Crystal; System; Method; Zero-point correction to the activation barrier [eV]; ZPE correction to the reaction energy, with separated products as the final state [eV]
otherwise H-covered Ge(001)-2×1, with its top layer of Si; "reaction Cl* + H* → HCl(g) (recombinative desorption; both atoms leave one Si atom) with both atoms from the first of two neighbouring top atoms that aren't dimerised (SiH-Cl and SiH-H), 2.56 nm² cell"; r2SCAN+rVV10; -0.11; -0.08